DFT results

rhombohedral BeK$_2$Rb$_2$As$_2$ [No. 166] by PBEsol → bulk modulus B$_0$ 16 GPa
orthorhombic GaMoO$_4$ [No. 65] by PET-OMat-S (machine-learned potential) (remark: doubtful: it relaxed to a cell whose proportions differ from the given one's by over 8%) → volume 11.0 Å^3/atom
BaSr3SnGe3 [Pmm2] by PET-MAD-S 1.6 (machine-learned potential) → lowest q = 0 optical phonon frequency ν$_{opt}$ (minus sign if imaginary) 43.97 1/cm
tetragonal Al$_2$GaN$_3$ [No. 139], (001) plane strained biaxially by -1.6% by r2SCAN (remark: doubtful) → lattice thermal conductivity parallel to c (300 K) 23.33 W m⁻¹ K⁻¹
monoclinic Hg$_2$CdMgS$_4$ [No. 6] by r²SCAN+D3(BJ)-ATM → average electron effective mass 0.14 mₑ
Ca2Si3 [Immm] by HISS → volume 20.7 Å^3/atom
trigonal Sn$_2$ZrS$_3$Se$_3$ [No. 156], uniaxial ε_[11-20] = +1.5%, ε$_⊥$ = 0 by rVV10 → lowest q = 0 optical phonon frequency ν$_{opt}$ (minus sign if imaginary) 20.88 1/cm
hexagonal GaHf$_2$O [No. 194] by PBEsol → DOS near E$_F$ (about ±0.2 eV) 0.624 states/eV per atom, isotropic shear modulus μ (Hill approximation) 77.96 GPa, Young's modulus (Voigt–Reuss–Hill average) 201.8 GPa, second-order elastic constant C$_{11}$ 262.5 GPa, second-order elastic constant C$_{12}$ 91.15 GPa, second-order elastic constant C$_{13}$ 132.8 GPa
cubic CuPd$_2$Zn [No. 225], (110) plane strained biaxially by +0.8% by r2SCAN → density 10.41 g/cm^3, mean NN distance 2.593 angstrom, minimum distance from Cu to its nearest neighbors 2.594 angstrom, longest center-to-vertex distance in the Cu coordination polyhedron 2.618 angstrom, out-of-plane strain ε$_⊥$ for the (110) orientation -0.668 %
AgCuGa2Te3S [Cm] by HSE06 → calculated smallest direct gap 0.609 eV
ZrPd2Al [Immm] by r2SCAN → density 8.288 g/cm^3, mean NN distance 2.719 angstrom, mean nearest-neighbour (NN) distance of palladium for a coordination number of 8 2.784 angstrom
orthorhombic Ga$_3$AlAs$_2$Bi$_2$ [No. 25] by PET-OMat-S (machine-learned potential) (remark: without LO-TO splitting) → top zone-centre optical mode 311 1/cm
AlB2P3 [P3m1], at 4 GPa by r2SCAN (remark: without LO-TO splitting) → top zone-centre optical mode 779 1/cm
orthorhombic CS$_2$ [No. 64], under 3 GPa by PET-OMAD-S+D3(BJ) (machine-learned potential) (remark: doubtful: it relaxed to a cell whose proportions differ from the given one's by over 8%) → lowest q = 0 optical phonon frequency ν$_{opt}$ (minus sign if imaginary) 62.76 1/cm
monoclinic Cd$_2$BaCs$_2$Se$_4$ [No. 12], uniaxial [100] strain of +1.2% by DD-RSH-CAM → calculated smallest direct gap 3.121 eV
hexagonal WMo$_3$N$_4$ [No. 187], uniaxial [11-20] strain of +1.6% by PET-OMat-S (machine-learned potential) → volume 10.3 Å^3/atom